DFT results

rev-vdW-DF2 gives a 4-atom Fe cluster on α-cristobalite SiO2(101) with 4.9 single silanols per nm² (lowest form found, unreacted with the surface) (remark: the same calculation in r2SCAN+rVV10 missed its lab check; may include a change of the surface itself; rests on an intact structure that is metastable against reacting with the surface) an island binding energy per atom with respect to well-separated adatoms (> 0 if bound) of 1.81 eV, an energy cost of splitting off one atom as an isolated adatom of 2.95 eV, an excess energy per atom relative to the bulk metal of 2.57 eV, an average binding energy per atom of the supported cluster, free-atom reference (positive = bound) of 2.47 eV and a fragmentation energy into adsorbed clusters of 2 and 2 atoms of 2.86 eV.